First-principles data

Calculations on an ordered monolayer of the thiol C6H5F9S (R-SH → RS* + H*, R = 1H,1H,2H,2H-perfluorohexyl, H* on a surface anion) on bare (10-10) surface of GaN (coverage 2.43 molecules nm⁻², 2 per surface cell) with rev-vdW-DF2 yield a number of gauche bonds in the tails of 0 per cell, a mean number of bonds to the surface of 2 per molecule and a mean bond length from the molecule's S to the surface's Ga of 2.51 Å. Calculations on an ordered monolayer of the amine C12H27N (R-NH2 → RNH2*, R = dodecyl) on bare Al(111) (3.63 molecules per nm², 1 per cell) with rev-vdW-DF2 yield a number of gauche bonds in the tails of 0 per cell, a mean number of bonds to the surface of 1 per molecule and a bond length from the molecule's N to the surface's Al of 2.14 Å. With rev-vdW-DF2, we obtain for an ordered monolayer of the thiol C11H22S (R-SH → RS* + ½ H2, R = undec-10-enyl) on unmodified iridium (111) (coverage 3.93 molecules nm⁻², 1 per surface cell) a number of gauche bonds in the tails of 0 per cell, a mean number of bonds to the surface of 3 per molecule and a mean bond length from the molecule's S to the surface's Ir of 2.55 Å. With rev-vdW-DF2, we obtain for an ordered monolayer of the alkene C10H20 (C-H* + R-CH=CH2 → C-CH2CH2R*, R = octyl) on H-covered diamond(111) with one H per top C site (coverage 4.56 molecules nm⁻², 1 per surface cell) a number of gauche bonds in the tails of 0 per cell, a mean number of bonds to the surface of 1 per molecule and a bond length from the molecule's C to the surface's C of 1.59 Å. With rev-vdW-DF2, we obtain for an ordered monolayer of the phosphonic acid C18H39O3P (R-PO(OH)2 → RPO3* + H2, R = octadecyl) on bare Co(0001) (3.81 molecules per nm², 1 per cell) a number of gauche bonds in the tails of 0 per cell, a mean number of bonds to the surface of 3 per molecule and a mean bond length from the molecule's O to the surface's Co of 1.91 Å. With rev-vdW-DF2, we obtain for an ordered monolayer of the phosphonic acid C8H19O3P (R-PO(OH)2 → RPO3H* + ½ H2, R = octyl) on unmodified platinum (111) (coverage 4.28 molecules nm⁻², 2 per surface cell) (remark: includes a rearrangement of the surface) a number of gauche bonds in the tails of 0 per cell, a mean number of bonds to the surface of 2 per molecule and a mean bond length from the molecule's O to the surface's Pt of 2.20 Å. With rev-vdW-DF2, we obtain for an ordered monolayer of the alcohol C18H38O (R-OH → RO* + ½ H2, R = octadecyl) on bare (110) surface of RuAl (coverage 3.99 molecules nm⁻², 1 per surface cell) (remark: r2SCAN+rVV10's magnetism here may be an artefact) a number of gauche bonds in the tails of 0 per cell, a mean number of bonds to the surface of 3 per molecule, a mean bond length from the molecule's O to the surface's Al of 2.00 Å and a bond length from the molecule's O to the surface's Ru of 2.34 Å. Calculations on an ordered monolayer of the sulfonic acid C12H26O3S (R-SO3H → RSO3* + ½ H2, R = dodecyl) on bare Ni(111) (3.85 molecules per nm², 1 per cell) with rev-vdW-DF2 yield a number of gauche bonds in the tails of 0 per cell, a mean number of bonds to the surface of 2 per molecule and a mean bond length from the molecule's O to the surface's Ni of 1.96 Å.